At the rev-vdW-DF2 level, tetragonal ordered Mg₀.₂₅Cd₀.₂₅Hg₀.₅S (P4̄m2) (remark: doubtful: it includes the strain energy of another functional's geometry) shows an enthalpy of mixing ΔH_mix from the P4̄m2 end members MgCd₃S₄ and MgHg₃S₄ of 1.833 meV/atom. According to PBEsol+D3, orthorhombic ordered Mg₀.₂₅Cd₀.₆₂₅Hg₀.₁₂₅S (Fmm2) (remark: doubtful: it includes the strain energy of another functional's geometry) has an enthalpy of mixing ΔH_mix from the P4̄m2 end members MgCd₃S₄ and MgHg₃S₄ of -0.286 meV/atom.